Simulation summary

Tl5I2Br3 (space group C2/m) by r2SCAN+rVV10 → electron mass (at 2° from a) 0.34 m_e, electron mass (across that direction) 0.29 m_e
ordered Hf0.875Zr0.125O2 (space group P1) by DFT-r2SCAN → electron mass (at 36° from b) 2.5 m_e, electron mass (at 32° from the normal to the ac plane) 3.0 m_e, electron mass (at 21° from c) 5.0 m_e
ZnSnSi4O10 (space group P4/ncc) by DFT-r2SCAN → electron mass (in the ab plane) 9.6 m_e, electron mass (along c) 4.9 m_e
Rb2SeI4 (space group I4/mmm) by r2SCAN+rVV10 → electron mass (in the ab plane) 0.34 m_e, electron mass (along c) 48 m_e
SrPuO3 (space group Imma) by DFT-r2SCAN → electron mass (along b) 3.1 m_e, electron mass (along a) 36 m_e
Cs2InSn2Br7 (space group I4/mmm) by r2SCAN+rVV10 → electron mass (in the ab plane) 0.18 m_e, electron mass (along c) 10 m_e
MnWO3 (space group R-3) by r2SCAN+U → electron mass (in the ab plane) 1.2 m_e, electron mass (along c) 1.6 m_e
HgGa4P4Se (space group R3m) by DFT-r2SCAN → electron mass (in the ab plane) 0.13 m_e, electron mass (along c) 0.10 m_e
K2TaO3F (space group I4mm) by DFT-r2SCAN → electron mass (in the ab plane) 0.32 m_e
C22H34Cu2I2O4S4 (space group C2/m) by r2SCAN+rVV10 → electron mass (at 5° from c) 2.3 m_e, electron mass (at 5° from the normal to the bc plane) 30 m_e
RbCuCdS2 (space group Cmme) by r2SCAN+rVV10 → electron mass (along b) 0.31 m_e, electron mass (along a) 0.42 m_e, electron mass (along c) 0.65 m_e
KAs4O6Br (space group P6/mmm) by r2SCAN+rVV10 → electron mass (in the ab plane) 0.76 m_e, electron mass (along c) 1.4 m_e
Zn3(PO4)2·H2O (space group P2_1/c) by DFT-r2SCAN → electron mass (along b) 0.44 m_e, electron mass (normal to the ab plane) 0.45 m_e, electron mass (along a) 0.49 m_e
Gd2NF3 (space group Ibam) by DFT-r2SCAN → electron mass (along c) 0.77 m_e, electron mass (along b) 0.81 m_e, electron mass (along a) 1.0 m_e
B-tantalum(V) oxide by DFT-r2SCAN → electron mass (at 4° from c) 2.3 m_e, electron mass (along b) 2.9 m_e, electron mass (at 4° from the normal to the bc plane) 3.1 m_e
AgHgF4 (space group I4/mcm) by DFT-r2SCAN → electron mass (in the ab plane) 12 m_e, electron mass (along c) 21 m_e
BaZnNpO5 (space group C2/c) by DFT-r2SCAN → electron mass (at 2° from c) 1.7 m_e, electron mass (along b) 7.8 m_e, electron mass (at 2° from the normal to the bc plane) 9.0 m_e
Pb2Bi2Se5 (space group P-3m1) by r2SCAN+rVV10 → electron mass (in the ab plane) 0.15 m_e, electron mass (along c) 1.0 m_e
Cs2BeSiS4 (space group Fddd) by r2SCAN+rVV10 → electron mass (along a) 0.51 m_e, electron mass (along b) 0.71 m_e, electron mass (along c) 3.8 m_e
C12H12Cl4Cu2N6 (space group C2/c) by r2SCAN+rVV10 → electron mass (at 4° from a) 12 m_e, electron mass (at 4° from the normal to the ab plane) 36 m_e, electron mass (along b) 39 m_e
ZrP2Se6 (space group P4_2/m) by r2SCAN+rVV10 → electron mass (in the ab plane) 0.89 m_e, electron mass (along c) 0.82 m_e
B18H16S2 (space group P2_1/c) by r2SCAN+rVV10 → electron mass (at 12° from a) 3.0 m_e, electron mass (at 12° from the normal to the ab plane) 7.0 m_e, electron mass (along b) 12 m_e
LuHI2 (space group P6_3/mmc) by r2SCAN+rVV10 → electron mass (in the ab plane) 1.1 m_e, electron mass (along c) 0.41 m_e
Rb2Ga2As2O (space group C2/m) by r2SCAN+rVV10 → electron mass (along b) 0.12 m_e, electron mass (at 2° from a) 0.70 m_e, electron mass (at 2° from the normal to the ab plane) 2.0 m_e